r²SCAN gives matlockite-type BaBrF a K0 of 41 GPa. In the lab, it shows a bulk modulus of 38 GPa.